## initially bare ZrN(100), after adsorbing 19.1 F per nm², removal of one surface atom as ZrF4(g), 0.84 nm² cell
rev-vdW-DF2//r2SCAN+rVV10 results
remark: not checked against measurements; a rebuilt layer, which a real surface needn't reach; an upper bound; the slab may be too thin
removal energy (at the easiest site found, with any ligands taken from the surface): 2.21 eV

## originally bare NbN(100) in which 5.2 N per nm² were replaced by 3 F apiece, removal of one surface atom as NF3(g), 0.78 nm² cell
rev-vdW-DF2//r2SCAN+rVV10 results
remark: not checked against measurements; a rebuilt layer, which a real surface needn't reach; an upper bound; the slab may be too thin
removal energy (at the easiest site found, with any ligands taken from the surface): 13.52 eV

## initially bare GaAs(110), after adsorbing 4.4 F per nm², removal of one surface atom as AsF3(g), 1.35 nm² cell
RPBE//r2SCAN+rVV10 results
remark: not checked against measurements; a rebuilt layer, which a real surface needn't reach; an upper bound
removal energy (at the easiest site found, with any ligands taken from the surface): 2.85 eV

## (010)-oriented NiSi (Pnma axes, b shortest) with 0.9 oxygen atoms per square nanometer adsorbed on its previously bare surface, removal of one surface atom as SiO(g), 1.13 nm² cell
RPBE//r2SCAN+rVV10 results
remark: not checked against measurements; a rebuilt layer, which a real surface needn't reach; an upper bound; the starting surface has a lower form
removal energy (at the easiest site found, with any ligands taken from the surface): 3.11 eV

## H-capped 4H-SiC(000$\bar{1}$) with 12.2 H per nm² swapped for F (one H on every top C before exchange), removal of one surface atom as CF4(g), 0.98 nm² cell
r2SCAN+rVV10 results
remark: not checked against measurements; a rebuilt layer, which a real surface needn't reach; an upper bound; on the hexagonally stacked one of this polytype's two terraces
removal energy (at the easiest site found, with any ligands taken from the surface): 13.96 eV

## diamond(111), with one H on each top C atom, after replacing 13.7 H per nm² by Cl, removal of one surface atom as CCl4(g), 0.88 nm² cell
HSE06//r2SCAN+rVV10 results
remark: not checked against measurements; an upper bound; this coverage is unstable against its neighbours, or a lower structure was missed
removal energy (at the easiest site found, with any ligands taken from the surface): 0.49 eV

## CoSi$_{2}$(111) with an Si-Co-Si surface trilayer, originally bare, with an adsorbed I density of 3.6 atoms nm⁻², removal of one surface atom as CoI(g), 1.10 nm² cell
r2SCAN+rVV10 results
remark: not checked against measurements; an upper bound
removal energy (at the easiest site found, with any ligands taken from the surface): 6.10 eV

## H-passivated Ge(111) (one H per top Ge atom) in which 4.8 H/nm² have been swapped for F, removal of one surface atom as GeF2(g), 1.25 nm² cell
RPBE//r2SCAN+rVV10 results
remark: not checked against measurements; an upper bound
removal energy (at the easiest site found, with any ligands taken from the surface): 1.79 eV

## initially bare α-Al2O3(1-102), after adsorbing 12.3 HF per nm², removal of one surface atom as H2O(g), 1.22 nm² cell
rev-vdW-DF2//r2SCAN+rVV10 results
remark: not checked against measurements; a rebuilt layer, which a real surface needn't reach; an upper bound
removal energy (at the easiest site found, with any ligands taken from the surface): 0.80 eV

## initially bare m-WO$_{3}$(001) after substitution of 5.5 O/nm² by 2 F per O removed, removal of one surface atom as WO2F2(g), 1.08 nm² cell
r2SCAN+rVV10 results
remark: not checked against measurements; a rebuilt layer, which a real surface needn't reach; an upper bound
removal energy (at the easiest site found, with any ligands taken from the surface): 2.14 eV

## Si(111), with one OH on each top Si atom, after replacing 7.8 OH per nm² by F, removal of one surface atom as SiF2(g), 1.15 nm² cell
rev-vdW-DF2//r2SCAN+rVV10 results
remark: not checked against measurements; an upper bound
removal energy (at the easiest site found, with any ligands taken from the surface): 4.36 eV

## initially bare cubic TaN(100), after replacing 2.6 N per nm² by 2 O each, removal of one surface atom as NO(g), 0.77 nm² cell
RPBE//r2SCAN+rVV10 results
remark: not checked against measurements; a rebuilt layer, which a real surface needn't reach; an upper bound; r2SCAN+rVV10's magnetism here may be an artefact; the starting surface has a lower form
removal energy (at the easiest site found, with any ligands taken from the surface): 6.70 eV

## W(110) with 10.6 × 10¹⁴ Cl atoms/cm² adsorbed onto its 0.5 ML (2×1) phase of threefold-hollow O, removal of one surface atom as WOCl4(g), 1.13 nm² cell
rev-vdW-DF2//r2SCAN+rVV10 results
remark: not checked against measurements; a rebuilt layer, which a real surface needn't reach; an upper bound
removal energy (at the easiest site found, with any ligands taken from the surface): 3.46 eV

## SrO-terminated tetragonal SrTiO$_{3}$ (001), originally clean, after adsorbing 7.4 HBr per square nanometre, removal of one surface atom as H2O(g), 1.21 nm² cell
rev-vdW-DF2//r2SCAN+rVV10 results
remark: not checked against measurements; a rebuilt layer, which a real surface needn't reach; an upper bound
removal energy (at the easiest site found, with any ligands taken from the surface): 1.30 eV

## clean (001) surface of anatase TiO$_{2}$ with 7.0 O nm⁻² exchanged for Br at a ratio of 2 Br per O, removal of one surface atom as TiBr4(g), 1.28 nm² cell
rev-vdW-DF2//r2SCAN+rVV10 results
remark: not checked against measurements; a rebuilt layer, which a real surface needn't reach; an upper bound; the starting surface has a lower form
removal energy (at the easiest site found, with any ligands taken from the surface): -0.16 eV

## initially bare InP(110), after adsorbing 1.4 Br per nm², removal of one surface atom as InBr(g), 1.47 nm² cell
RPBE//r2SCAN+rVV10 results
remark: not checked against measurements; an upper bound
removal energy (at the easiest site found, with any ligands taken from the surface): 1.44 eV